DFT results

Crystal; System; Functional; Remark; Initial-state contribution to the In 1s binding energy shift from the average over In atoms in the defect-free film [eV]; Initial-state contribution to the In 1s binding energy shift, referenced to the same atom with no defect present [eV]
amorphous In-Zn-O with In:Zn = 2:1; "In atom (bonded to 5 O; 3.04 Å from the defect) at interstitial H (charge +1; as a hydroxyl; nearest metals In at 2.5 Å, In at 2.6 Å, Zn at 2.7 Å, In at 2.8 Å and Zn at 2.9 Å)"; r²SCAN; "not checked against measurements; a learned potential made the glass; without the cell's charged background, about 0.2 eV higher per unit of positive charge; with the core hole its sign may differ"; -0.21; -0.12
amorphous In-Ga-O with In:Ga = 2:1; "In atom (bonded to 6 O; 2.54 Å from the defect) at interstitial H (charge +1; as a hydroxyl; nearest metals In at 2.5 Å, In at 2.6 Å, In at 2.8 Å, Ga at 2.9 Å and In at 3.0 Å)"; r²SCAN; "not checked against measurements; a learned potential made the glass; includes a lasting rearrangement of the glass; without the cell's charged background, about 0.2 eV higher per unit of positive charge; with the core hole its sign may differ"; -0.34; 0.06